Computed values

[PBEsol ΔSCF on r²SCAN+rVV10 geometries] α-cristobalite SiO2 (101) with silanol number αOH = 4.9 nm⁻² (single silanols), C atom (in C4H11O2Si; bonded to 3 H and C) of the adsorbed product of the step O-Si(nPr)(OMe)2* + H2O → O-Si(nPr)(OH)(OMe)* + MeOH (earlier: Si(nPr)(OMe)3 binds at O-H and loses OMe as MeOH), areal coverage of 0.61 per square nanometer (remark: its lab check passed, but had no case like this; the product may have lower forms): carbon 1s ionisation energy referred to the adsorbate-free surface's vacuum level after calibration against a single measured line = 290.05 eV
[r²SCAN ΔSCF on r²SCAN+rVV10 geometries] 0.25 ML O(hcp)/Ru(0001)-(2×2), C atom (bonded to H, C and N; C-C 1.36 Å, C-N 1.38 Å) of intact adsorbed imidazole, areal coverage of 0.99 per square nanometer (remark: its lab check passed, but had no case like this): C 1s core-level binding energy (CLBE, Fermi-level reference, aligned to one measured peak) = 285.28 eV
[PBEsol ΔSCF on r²SCAN+rVV10 geometries] hydroxylated m-HfO2(001) at a bridging OH coverage of 7.6 nm⁻², C atom (in C9H24HfN3; bonded to 3 H and C; one of 3 alike) of the adsorbed product of the step O-H* + Hf(NEtMe)4 → O-Hf(NEtMe)3* + HNEtMe, areal coverage of 0.95 per square nanometer (remark: its lab check passed, but had no case like this; the product may have lower forms): carbon 1s ionisation energy referred to the adsorbate-free surface's vacuum level after calibration against a single measured line = 289.68 eV
[r²SCAN ΔSCF on r²SCAN+rVV10 geometries] bare Mo(110), C atom (bonded to H and 2 C; one of 2 alike) of intact adsorbed RuCp2, coverage 0.89 per nm² (remark: its lab check passed, but had no case like this; partly dissociated, with a bond stretched by over 18%): C 1s core-level binding energy (CLBE, Fermi-level reference, aligned to one measured peak) = 283.93 eV
[PBEsol ΔSCF on r²SCAN+rVV10 geometries] bare Al(111), C atom (in C2H6N; bonded to 3 H and N; one of 2 alike) of the adsorbed product of the step Hf(NMe2)4 → Hf(NMe2)3* + NMe2*, coverage 0.91 per nm² (remark: its lab check passed, but had no case like this; the product may have lower forms): C 1s core-level binding energy (CLBE, Fermi-level reference, aligned to one measured peak) = 285.60 eV